[ωB97X-D3(BJ)] gas-phase addition RuO4 + SiCl(CH3)3 → RuO3(Si(CH3)3(O))Cl (remark: a species has a lower, rearranged form; a ground state's spin is unsure): Hirshfeld charge on Ru in the product = 1.01 e, Hirshfeld charge on Si in the product = 0.42 e